Simulation summary

Crystal & Symmetry & System & Theory & Remark & Result \\
\hline
La2CoIn5Ga5 & No. 119 & (100)-plane biaxial strain: -0.5% & PBE & - & volume 23.7 Å³/atom \\
SrCaFeNbO6 & No. 216 & - & PBEsol & doubtful: the run may have ended in a false, metastable or unconverged electronic or spin state & density of states within about 0.2 eV of the Fermi level 0.405 states/eV per atom; spin polarisation near the Fermi level -16.17 %; largest spin moment on one atom 2.867 μB \\
In2GaAlAs4 & No. 25 & (100)-plane biaxial strain: -1.6% & PET-MAD-S 1.6 (machine-learned potential) & - & volume 25.0 Å³/atom \\
LaOH & No. 70 & under 9 GPa & r2SCAN+SOC & - & mean electron mass 0.53 m_e \\